dissociation of adsorbed Al(C2H5)3I into adsorbed Al(C2H5)2I and C2H5 on the Al-terminated Al3Ti(110) surface / optB88-vdW//rev-vdW-DF2 (remark: this method puts whole depositions too far uphill) / energy of reaction with all species adsorbed separately: -0.22 eV
*CF3 → *CF2 + *F over Mo(110) / optB88-vdW//rev-vdW-DF2 (remark: not checked against measurements) / energy of reaction with all species adsorbed separately: -1.02 eV
reaction RuO(dmbd)* → Ru(dmbd)* + O* on Ru(10-11), dmbd: 2,3-dimethylbutadiene / rev-vdW-DF2 (remark: this method puts whole depositions too far uphill) / energy of reaction with all species adsorbed separately: -0.23 eV
reaction Ti(CH3CH(CH3)O)2* → Ti(CH3CH(CH3)O)* + CH3CH(CH3)O* on N/Ti-terminated TiN(100) / RPBE//rev-vdW-DF2 (remark: this method puts whole depositions too far uphill) / energy of reaction with all species adsorbed separately: 1.57 eV
amorphous SiO2 with 4.1 OH per nm², reaction O-H* + Ru(tmm)(CO)3 → O-Ru(CO)3(tmm·H)* (Ru(tmm)(CO)3 = tricarbonyl(trimethylenemethane)ruthenium) at a full inhibitor layer of acetic acid (bound by AcOH + OH* → C2H3O2* + H2O; 3.4 per nm²), 1.45 nm² cell / r2SCAN+rVV10 (remark: not checked against measurements; one patch of a glass that a learned potential made; the slab has a lower form) / energy change of reaction from isolated reactants to adsorbed products: 0.74 eV
hydroxylated monoclinic HfO2(-111) slab with surface densities of 2.3 terminal OH, 2.3 bridging OH and 2.3 H2O per nm², etch step *Hf + *OH + HCl(g) → *Hf-Cl + H2O(g) (HCl turning OH into H2O), simulation cell with a 1.31 nm² cross-section parallel to the surface / rev-vdW-DF2//r2SCAN+rVV10 (remark: not checked against measurements) / reaction energy from the separated reactants to the separated products: -0.37 eV / ΔE from separated reactants to adsorbed products, prior to desorption: -1.37 eV / desorption energy (E_des) of the gas-phase product: 1.00 eV
reaction Rh(hfac)(CO)2* + O* → Rh(CO)2* + CF3C(O)2CHC(CF3)O* on Rh(211), hfac: hexafluoroacetylacetonate / RPBE//rev-vdW-DF2 (remark: this method puts whole depositions too far uphill) / energy of reaction with all species adsorbed separately: 0.99 eV
WO(C2H4)F3(ads) → WOF3(ads) + C2H4(ads) on W(110) / rev-vdW-DF2 (remark: this method puts whole depositions too far uphill) / energy of reaction with all species adsorbed separately: -0.79 eV